With DFT-PBEsol, we obtain for AlTaN2O (space group P4mm) (at 10 GPa) a directionally averaged hole effective mass (harmonic mean) of 0.928 m_0, a Voigt–Reuss–Hill shear modulus of 61.15 GPa, a VRH Young's modulus of 161.8 GPa, an elastic stiffness constant C11 of 315.9 GPa and an elastic stiffness constant C12 of 104.0 GPa.
With WC, we obtain for tetragonal CaTaNO2 (space group P4mm, tetragonal) (remark: doubtful) a directionally averaged hole effective mass (harmonic mean) of 0.573 m_0.
With AM05+U, we obtain for rhombohedral Pb4CdS2Se3 (space group R-3m, rhombohedral) a directionally averaged hole effective mass (harmonic mean) of 0.186 m_0.
Calculations on trigonal Ca2CdO3 (space group P-3m1, trigonal) with WC yield a directionally averaged hole effective mass (harmonic mean) of 0.800 m_0.
With rVV10, we obtain for C3H9In (space group P42/n) (at 4.5 GPa) (remark: doubtful) a directionally averaged hole effective mass (harmonic mean) of 1.250 m_0.
With rev-vdW-DF2, we obtain for monoclinic HgN6 (space group P21/c, monoclinic) (-0.75% biaxial strain in the (100) plane) a directionally averaged hole effective mass (harmonic mean) of 2.413 m_0, a strain-induced change in total energy of -0.067 meV atom⁻¹ and an average in-plane normal stress (+ tensile, − compressive) of -0.015 GPa.
Calculations on monoclinic CH3Cl (space group P21/c, monoclinic) with rev-vdW-DF2 (remark: doubtful: the cells may differ in a second way, such as a distortion that only some of them made, so their differences needn't come from the stated change) yield a directionally averaged hole effective mass (harmonic mean) of 4.322 m_0.
With WC, we obtain for tetragonal FrLiHgTe2 (space group I-4m2, tetragonal) a directionally averaged hole effective mass (harmonic mean) of 0.270 m_0.
With GLLB-SC, we obtain for Rb2TeCl4Br2 (space group I4/mmm) (+0.8% uniaxial strain along [110]) a directionally averaged hole effective mass (harmonic mean) of 1.548 m_0.
Calculations on orthorhombic Mg2La3AlO8 (space group Amm2, orthorhombic) with DFT-PBEsol (remark: doubtful) yield a directionally averaged hole effective mass (harmonic mean) of 1.899 m_0.
With DFT-PBEsol, we obtain for tetragonal BaCdBiF (space group P4/nmm, tetragonal) (remark: doubtful: the gap is so narrow that the bands may be inverted) a directionally averaged hole effective mass (harmonic mean) of 0.213 m_0.
Calculations on cubic LaOH (space group F-43m, cubic) with HSEsol (remark: doubtful) yield a directionally averaged hole effective mass (harmonic mean) of 1.269 m_0.
Calculations on tetragonal ordered Ge0.8Sn0.2O (space group I4, tetragonal) with vdW-DF-cx (remark: doubtful) yield a directionally averaged hole effective mass (harmonic mean) of 1.621 m_0.
With PBEsol+D3(BJ), we obtain for tetragonal NaClF (space group I4/mmm, tetragonal) (-1.6% biaxial strain in the (110) plane) a directionally averaged hole effective mass (harmonic mean) of 1.742 m_0.
Calculations on HfGeN2O (space group Cc) (-0.5% biaxial strain in the (001) plane) with mBJ yield a directionally averaged hole effective mass (harmonic mean) of 3.464 m_0.
Calculations on monoclinic Sr2Zr3O8 (space group C2/m, monoclinic) (at 4 GPa) with r2SCAN+D3(BJ)-ATM yield a directionally averaged hole effective mass (harmonic mean) of 2.122 m_0.
With PBEsol+D3, we obtain for Cs2Rb2HgSb2 (space group R-3m) (-1% biaxial strain in the (0001) plane) a directionally averaged hole effective mass (harmonic mean) of 1.155 m_0.
Calculations on trigonal CsGeO6Cl (space group P312, trigonal) (+0.8% uniaxial strain along [11-20]) with mBEEF (remark: doubtful) yield a directionally averaged hole effective mass (harmonic mean) of 6.426 m_0.
Calculations on tetragonal ordered Hg0.2Mg0.8S (space group I-4, tetragonal) (+1.5% uniaxial strain along [110]) with DFT-r2SCAN yield a directionally averaged hole effective mass (harmonic mean) of 0.765 m_0, a strain-induced change in total energy of 0.704 meV atom⁻¹ and a σ_uniaxial (tensile > 0) of 0.673 GPa.
Calculations on tetragonal MgSn5O6 (space group P4mm, tetragonal) (-2% biaxial strain in the (001) plane) with DFT-r2SCAN (remark: doubtful: the gap is so narrow that the bands may be inverted) yield a directionally averaged hole effective mass (harmonic mean) of 1.083 m_0.
Calculations on monoclinic C20H28Br2O4 (space group P21/c, monoclinic) (at 4 GPa) with SCAN+rVV10 yield a directionally averaged hole effective mass (harmonic mean) of 3.150 m_0.
With DFT-r2SCAN, we obtain for Nb2Co2SiGe (space group P-4m2) (+2.4% uniaxial strain along [001], other dimensions held) (remark: doubtful) a directionally averaged hole effective mass (harmonic mean) of 0.583 m_0.
With DFT-PBEsol, we obtain for rhombohedral Al3B4N7 (space group R3m, rhombohedral) (+1% uniaxial strain along [11-20], other dimensions held) a directionally averaged hole effective mass (harmonic mean) of 1.055 m_0, a strain-induced change in total energy of 1.072 meV atom⁻¹ and a σ_uniaxial (tensile > 0) of 4.652 GPa.
Calculations on rhombohedral Al6SbAs5 (space group R3, rhombohedral) with DFT-r2SCAN yield a directionally averaged hole effective mass (harmonic mean) of 0.319 m_0, a Voigt–Reuss–Hill shear modulus of 41.43 GPa, a VRH Young's modulus of 104.2 GPa, an elastic stiffness constant C11 of 132.8 GPa and an elastic stiffness constant C12 of 47.97 GPa.